{"formula": "NiSr2F8", "sg": "C2/m", "xc": "r2SCAN+U", "mean net atomic charge of Sr from Bader analysis [e]": 1.74, "mean net atomic charge of Ni from Bader analysis [e]": 1.92, "mean net atomic charge of F from Bader analysis [e]": -0.68}
{"formula": "Zr6N5", "sg": "C2/m", "xc": "r2SCAN meta-GGA", "mean net atomic charge of Zr from Bader analysis [e]": 1.65, "mean net atomic charge of N from Bader analysis [e]": -1.98}